DFT results

m-zirconium dioxide, Tc<sub>Zr</sub> center, charge -1, spin 1, about C1 symmetry, nucleus: Zr with 7 O at 2.06 to 2.28 Å, 3.34 Å from the atom with the most spin
functional: DD-PBE0 on HSE06 geometries
remark: hardly checked against measurements for such a metal; the isotropic part lacks core polarization
⁹¹Zr dipolar hyperfine term T (A∥ = a<sub>iso</sub> + 2T): -0.47 MHz